Y$_{2}$PtN$_{2}$ (I4/mmm), neutral N monovacancy (V$_{N}$), 25-atom simulation cell / HSE06 / density of states within about 0.4 eV of the Fermi level 0.148 states/eV per atom